First-principles data

## aqueous scission of the indium–oxygen bond in In(OH)F(H2O)-OIn(OH)2(H2O) (a molecular model for In2O3) by HF in the presence of H3O⁺, etchant conc. 1 M, its parts pre-associated, 3 added explicit waters, alternate to the lowest path located, metal takes up the entering group first
LC-ωPBE-D3(BJ)/SMD//B3LYP-D4 results
remark: this method missed its lab check; the metal has fewer neighbors than in many solids, so may react far more easily than its film; the metal may hold too few waters; ωB97M-V's barriers on metals are below measured ones; forms with a further bridge, which can be much lower, were left out
activation free energy at 25 °C (largest rise from the reactants or any earlier minimum): 42.5 kJ/mol

## HfCl4 on clean β-Ga2O3(010), 0.73 intact molecules per nm²
ωB97M-V//r²SCAN+rVV10 results
remark: not checked against measurements; the surface is metastable, as it has a lower form; at best metastable, as a reacted form is lower in r2SCAN+rVV10; a bond of the surface opens
adsorption energy, defined as E(adsorbate/surface) − E(surface) − E(free adsorbate): -4.02 eV

## gaseous GeH2(iPr), name: dihydrido(isopropyl)germanium
ωB97X-D3(BJ) results
Hirshfeld charge on Ge: 0.19 e
charge from Hirshfeld population analysis on each terminal H bound to the central Ge: -0.07 e
Hirshfeld charge of the iPr ligand: -0.05 e
integrated spin density on the Ge atom (Hirshfeld partitioning): 0.79
Hirshfeld ρs per terminal H at the central Ge: 0.05
Hirshfeld spin population on the isopropyl ligand: 0.11

## reaction Ru(tmm)(CO)3* → Ru(tmm)(CO)2* + CO* on Ru(0001) precovered with 3.1 tmm per nm², 1.59 nm² cell, tmm: trimethylenemethane
r²SCAN+rVV10//rev-vdW-DF2 results
remark: the same calculation in rev-vdW-DF2 missed its lab check on clean surfaces' barriers; getting through the layer probably has a higher barrier; it binds differently on the clean surface; the clean surface's value is doubtful
transition-state energy relative to that on the clean surface, both referenced to the gas phase: 3.67 eV

## gaseous GeMe3(tBu)⁺, doublet, cation of: (tert-butyl)trimethylgermane
ωB97X-D3(BJ) results
min. Ge-C distance (centre to ligand): 1.926 Å
center-to-ligand d_max(Ge–C): 2.351 Å
θ_min(C–Ge–C): 102 degrees
maximum C-Ge-C angle: 116 degrees

## wurtzite Zn0.67Mg0.33O with Ti on 2.08% of the cation sites and compensating vacancies on 2.08% of the cation sites, stress-free, one quasi-random Zn30Mg16TiO48 cell
r²SCAN+rVV10 results
remark: not checked against measurements
a-axis lattice parameter: 3.250 Å
lattice parameter c: 5.138 Å

## ZrO2 (polar orthorhombic, Pca2_1) co-doped with La on 3.12% and Gd on 3.12% of cation sites, with charge-compensating vacancies on 1.56% of the O sublattice, zero stress, single Zr30LaGdO63 SQS cell, homogeneous polarization switching with polar and spacer layers interchanged
r²SCAN+rVV10 results
remark: 4f levels left out
transition-state cell volume normalized per cation site: 34.49 Å3
theoretical E_gap (at the transition state): 4.01 eV

## CsCl-type YAg, r2SCAN-optimized geometry
r²SCAN + Boltzmann transport with a constant mean free path results
remark: this method missed its lab check
ordinary Hall coefficient R0 in the weak-field limit at 295 K (negative for electron-like carriers): 1.16 ×10⁻¹⁰ m³/C

## amorphous InGaZnO4 of low density (5.53 g/cm³), In atom (with a share of the trapped electrons; neighbours O at 2.07, 2.21, 2.29 and 2.32 Å; nearest metal Zn at 2.80 Å; 1.55 Å from the defect) at an O vacancy (charge 0; the missing O was bonded to 2 In and 2 Zn; nearest metals In at 1.6 Å, In at 1.9 Å, Zn at 2.4 Å, Zn at 3.1 Å and Ga at 3.6 Å)
r²SCAN results
remark: not checked against measurements; a learned potential made the glass; with the core hole its sign may differ
initial-state indium 1s core-electron binding energy minus its mean value in the film without defects: 0.28 eV
In 1s binding energy shift in the initial-state approximation, relative to the same atom without the defect: 0.27 eV

## RhSi deposition by thermal ALD on (011)-oriented, silicon-terminated RhSi (isostructural with MnP, b < a < c) exposed to Rh(CH2CHCH2)(CO)2 and then Si3H8 in each cycle, doses: 10 Pa for 2 s then 100 Pa for 10 s, with 5 s purges
a mean-field microkinetic model on rev-vdW-DF2 (worse than guessing on published processes) results
remark: this model missed its lab check; growth from the precursor alone may be false; the model has no sink for the precursor's carbon, so any that stays limits growth; no sign that the precursor is stable; the precursor may go on decomposing, so the real window may end far lower; the film may be impure; a dose's limit may be the assumed depth at some temperatures
upper edge of the ALD window within the scanned range of 50 to 400 °C: 325 °C

## the gas-phase reaction Zr(MeCp)2Me(OMe) + H2O → Zr(MeCp)2Me(OH) + MeOH
ωB97M(2)//PBE0-D3(BJ) results
remark: not checked against measurements; the saddle lies below the separated products; the barrier from the reactants' complex may be much higher
ΔH^‡ at 298 K for one step, referenced to isolated reactants: 12.1 kJ/mol

## Rh(PF3)2* → Rh(PF3)* + PF3* on Al/Rh-terminated RhAl(110)
harmonic transition-state theory on optB88-vdW//rev-vdW-DF2 results
remark: the same calculation in rev-vdW-DF2 missed its lab check on barriers; an earlier saddle may be higher
log10 of the forward rate constant in s⁻¹ at 200 °C: 5.3
log10 of the forward rate constant in s⁻¹ at 300 °C: 6.6
log10 of the forward rate constant in s⁻¹ at 400 °C: 7.4
log10 of the reverse reaction rate per site in s⁻¹ at unit coverages and 300 °C: 7.1

## clean TiN(100), reaction SiH2I2 → SiH2I* + I* at a full inhibitor layer of butanethiol (bound by BuSH → C4H9S* + ½ H2; 5.6 per nm²), less one molecule per cell,, surface cell area 1.78 nm², p = 10 Pa
transition-state theory on rev-vdW-DF2//r²SCAN+rVV10 results
remark: not checked against measurements; from a constrained structure, not a true saddle; the reference layer relaxed to a lower form; the top may be a constrained point on the way into the layer; with estimated vibrations
Arrhenius activation energy for reaction from the adsorbed state (400 °C): 0.47 eV
log k (base 10, k in s⁻¹) for the surface reaction from the adsorbed state at 400 °C: 8.6
common logarithm of the rate coefficient for the reverse process (per second) at 400 °C: 8.2
log10 of the site-normalized forward reaction rate in s⁻¹ at 400 °C, treating the reaction as irreversible: -2.4

## tetragonal (P42/nmc) ZrO2 with Y on 12.5% of the cation sites and Nb on 12.5% of the cation sites, stress-free, one quasi-random Zr24Y4Nb4O64 cell
r²SCAN+rVV10 results
remark: not checked against measurements
bulk modulus K (VRH): 192 GPa
modulus of rigidity (Hill average): 63 GPa

## H/Ge(111) at a coverage of one H on every top-layer Ge atom, etch step F2(g) → F (on the site's neighbour Ge and a further Ge) + F (on the site's own Ge), with the surface's Ge-Ge parted (the first reaction of F2 near the Ge-Ge back bond of (*Ge)3GeF), simulation box with 1.25 nm² in-plane area
HSE06-D3(BJ)//r²SCAN+rVV10 results
remark: its k-points omit Γ, so the gap may be too wide
theoretical initial thin-slab band gap including surface states: 1.81 eV
HOMO level of the slab before the etch step (E_vac = 0): -5.18 eV
lowest unoccupied level of the slab relative to the vacuum level before reaction: -3.36 eV
theoretical energy gap Eg of the thin slab with its surface states after reaction, before product desorption: 1.83 eV

## a 6-atom Co cluster on α-cristobalite SiO2(101) with 4.9 F per nm², unreacted with the surface
r²SCAN+rVV10 results
remark: this method missed its lab check
energy of the heaped or upright form less the flat-lying form: -2.00 eV